Computed values

Task: estimate the optPBE-vdW result for BaCd₂O₃ [P-3m1].
Answer: average volume per atom 16 Å³/atom

Q: What does r2SCAN+rVV10 give for YIn2SbTe6 [Pm]?
A: The minimum optical phonon frequency ω_min at the Γ point (imaginary modes negative) is 24.23 cm^-1.